optB88-vdW run on orthorhombic ZnSiN2 (Pna21) (remark: doubtful: it includes the strain energy of another functional's geometry) finished: formation energy from the elements = -0.96 eV/atom